Within r2SCAN+rVV10, a R-3 CaPtF₆(11-20)/Fd-3m Si(100) stack is found to have a shortest nearest-neighbor distance across the interface of 1.58 Å and an interfacial dipole energy of 1.96 eV.
Within r2SCAN+rVV10, a Cmcm ZrGe₂(010)/Fm-3m Au(110) stack, coincidence cell 3 is found to have a shortest nearest-neighbor distance across the interface of 2.64 Å.